compound  space group  case  functional  a [Å]  b lattice parameter [Å]  c-axis lattice parameter [Å]  density ρ [g/cm3]  mean nearest-neighbour (NN) spacing [Å]  d_min(Fe–first shell) [Å]
CrFeCl4  Cm  +2.4% biaxial strain in the (001) plane  rev-vdW-DF2  6.447  3.541  11.40  3.190  2.434  2.470